Calculated properties

FeGeHf (Pnma) by r²SCAN -> density 10.82 g/cm³, energy above competing phases -78 meV/atom, cohesive energy 5.53 eV/atom, states at Fermi level 0.27 per eV per atom
Sr2Fe2O5 (Pmmm) by r2SCAN+U -> density 5.26 g/cm³, energy above competing phases 90 meV/atom, states at Fermi level 0.06 per eV per atom
GdRb₅S₄ (Pmmn) by PBE -> density 2.89 g/cm³, energy above competing phases 29 meV/atom, cohesive energy 3.31 eV/atom
elpasolite Cl₆Cs₂LuNa by r2SCAN+rVV10 -> density 3.83 g/cm³, energy above competing phases -32 meV/atom, cohesive energy 4.04 eV/atom
CrK₂S₂ (Immm) by PBE -> density 2.52 g/cm³, cohesive energy 3.28 eV/atom
Ca₂Mn₄Si₄Th (Immm) by r²SCAN -> density 5.13 g/cm³, energy above competing phases 77 meV/atom, cohesive energy 4.29 eV/atom, states at Fermi level 0.22 per eV per atom
BeHfSe (R-3m), no spin by r²SCAN -> density 7.62 g/cm³, cohesive energy 4.99 eV/atom, states at Fermi level 0.62 per eV per atom
CsLuSe₅Zn₃ (R3m) by r²SCAN -> density 5.72 g/cm³, energy above competing phases 46 meV/atom, cohesive energy 3.47 eV/atom